DFT results

At the r²SCAN level, Nd2Rh3CuGe4 [C222] shows a density of 8.81 g/cm3, an E$_{compound}$ − E$_{competing}$ phases of 30 meV atom⁻¹ and a N(E$_{F}$) of 0.44 per eV per atom. At the r²SCAN+rVV10 level, cesium metaborate [Cmc2$_{1}$, #36] shows a density of 4.08 g/cm3, an E$_{compound}$ − E$_{competing}$ phases of 41 meV atom⁻¹ and an atomization energy per atom of 5.60 eV per atom. As measured, CsBO2 (cubic) has a density of 3.7 g/cm³ (approximate). At the r²SCAN+U level, La2CeNiO6 [P4/mmm] shows a density of 6.71 g/cm3 and an E$_{compound}$ − E$_{competing}$ phases of 78 meV atom⁻¹. At the r²SCAN+rVV10 level, Ca$_{5}$HO$_{4}$ [I4/m, #87] shows a density of 3.17 g/cm3, an E$_{compound}$ − E$_{competing}$ phases of 138 meV atom⁻¹, an atomization energy per atom of 5.07 eV per atom and a N(E$_{F}$) of 0.40 per eV per atom. At the r²SCAN+rVV10 level, Sc$_{3}$BTe [Pm$\bar{3}$m, #221] shows a density of 4.59 g/cm3, an E$_{compound}$ − E$_{competing}$ phases of 183 meV atom⁻¹, an atomization energy per atom of 4.95 eV per atom and a N(E$_{F}$) of 0.64 per eV per atom. At the r²SCAN level, CaAcAgSi$_{2}$ [Cmcm, #63] shows a density of 5.78 g/cm3, an E$_{compound}$ − E$_{competing}$ phases of 39 meV atom⁻¹, an atomization energy per atom of 4.12 eV per atom and a N(E$_{F}$) of 0.40 per eV per atom. According to r²SCAN+rVV10, MgPd2Tl [Fm-3m] has a density of 10.82 g/cm3, an E$_{compound}$ − E$_{competing}$ phases of 16 meV atom⁻¹, an atomization energy per atom of 3.72 eV per atom and a N(E$_{F}$) of 0.36 per eV per atom. According to r²SCAN+rVV10, Th(NH$_{2}$)N [P2$_{1}$, #4] has a density of 7.87 g/cm3, an E$_{compound}$ − E$_{competing}$ phases of -10 meV atom⁻¹ and an atomization energy per atom of 5.21 eV per atom. Experiment gives Th(NH2)N (R-3m) a density of 6.97 g/cm³ (powder, directly measured, not X-ray). According to r²SCAN, La$_{2}$TeS$_{2}$ [Pnma, #62] has a density of 5.56 g/cm3, an E$_{compound}$ − E$_{competing}$ phases of 56 meV atom⁻¹ and an atomization energy per atom of 5.50 eV per atom. According to optB86b-vdW, CuCdI$_{3}$ [P$\bar{3}$m1, #164] has a density of 5.78 g/cm3 and an E$_{compound}$ − E$_{competing}$ phases of 11 meV atom⁻¹. At the r²SCAN level, CuAl2-type Ta2Ni [I4/mcm] shows a density of 15.06 g/cm3, an E$_{compound}$ − E$_{competing}$ phases of -58 meV atom⁻¹, an atomization energy per atom of 7.11 eV per atom and a N(E$_{F}$) of 0.85 per eV per atom. At the r²SCAN level, SmPaO4 [I41/amd] shows a density of 9.24 g/cm3. According to r²SCAN, Nb$_{4}$BeAs [P4/mcc, #124] has a density of 7.91 g/cm3, an E$_{compound}$ − E$_{competing}$ phases of 87 meV atom⁻¹, an atomization energy per atom of 5.77 eV per atom and a N(E$_{F}$) of 0.49 per eV per atom. According to r²SCAN+U, ferric arsenate [P$\bar{1}$, #2] has a density of 3.92 g/cm3 and an E$_{compound}$ − E$_{competing}$ phases of -33 meV atom⁻¹. In the lab, FeAsO4 (monoclinic, P21/c) shows a density of 4.32 g/cm³ (single crystal, specific gravity). According to r²SCAN+rVV10, KAg [R$\bar{3}$m, #166] has a density of 3.01 g/cm3, an E$_{compound}$ − E$_{competing}$ phases of 100 meV atom⁻¹, an atomization energy per atom of 1.94 eV per atom and a N(E$_{F}$) of 0.36 per eV per atom. At the r²SCAN level, TaW$_{3}$B$_{4}$ [Amm2, #38] shows a density of 15.27 g/cm3, an E$_{compound}$ − E$_{competing}$ phases of 7 meV atom⁻¹, an atomization energy per atom of 7.58 eV per atom and a N(E$_{F}$) of 0.32 per eV per atom. At the r²SCAN level, ordered Ba$_{0.25}$Sr$_{0.75}$Al$_{2}$ [P4mm, #99] shows a density of 3.15 g/cm3, an E$_{compound}$ − E$_{competing}$ phases of 19 meV atom⁻¹, an atomization energy per atom of 3.30 eV per atom and a N(E$_{F}$) of 0.20 per eV per atom. At the r²SCAN+rVV10 level, TlCuHfS$_{3}$ [Cmcm, #63] shows a density of 7.18 g/cm3, an E$_{compound}$ − E$_{competing}$ phases of -74 meV atom⁻¹ and an atomization energy per atom of 4.90 eV per atom. According to r²SCAN+rVV10, Re$_{2}$PI$_{3}$ [P2$_{1}$, #4] has a density of 6.63 g/cm3, an E$_{compound}$ − E$_{competing}$ phases of 203 meV atom⁻¹ and an atomization energy per atom of 3.96 eV per atom. According to r²SCAN, PbSbF$_{5}$ [Pbcm, #57] has a density of 6.22 g/cm3, an E$_{compound}$ − E$_{competing}$ phases of -29 meV atom⁻¹ and an atomization energy per atom of 3.94 eV per atom. At the r²SCAN+rVV10 level, TlBi(PO$_{4}$)$_{2}$ [Pm, #6] shows a density of 6.67 g/cm3, an E$_{compound}$ − E$_{competing}$ phases of 33 meV atom⁻¹ and an atomization energy per atom of 4.85 eV per atom. According to r²SCAN, CsIr$_{2}$Sb$_{2}$ [I4/mmm, #139] has a density of 9.01 g/cm3, an E$_{compound}$ − E$_{competing}$ phases of -18 meV atom⁻¹, an atomization energy per atom of 4.40 eV per atom and a N(E$_{F}$) of 0.28 per eV per atom. At the r²SCAN+rVV10 level, lithium zirconium nitride [P$\bar{3}$m1, #164] shows a density of 4.40 g/cm3, an E$_{compound}$ − E$_{competing}$ phases of -116 meV atom⁻¹ and an atomization energy per atom of 5.12 eV per atom. According to r²SCAN, Li$_{2}$CaO$_{2}$ [P$\bar{3}$m1, #164] has a density of 2.74 g/cm3, an E$_{compound}$ − E$_{competing}$ phases of 26 meV atom⁻¹ and an atomization energy per atom of 4.63 eV per atom.